HSE06+D3(BJ) gives a neutral vacancy on the Sr sublattice (V_Sr) in SrNaAs [#189] (supercell of 27 atoms) (remark: doubtful) a total spin magnetic moment of the cell of 2 μB.
PBE+D3(BJ) predicts that Cr incorporated on the Mo sublattice (Cr_Mo) (site 1 of 2) in Mo2W2S3Se5 [#156] (1 in every 6 substituted) (remark: doubtful) has a ΔE_sub of 0.8 eV.
PBE predicts that a (1 1 0) slab of Co2MoTi3 [#42] (film thickness 8.6 Å) has a theoretical E_gap of 0.0 eV.
revTPSS predicts that a (0 0 1) slab of karrooite (Ti2MgO5) [#63] (film thickness 10.0 Å) (remark: doubtful: it includes the strain energy of another functional's geometry) has a surface energy σ of 1.3 J/m^2.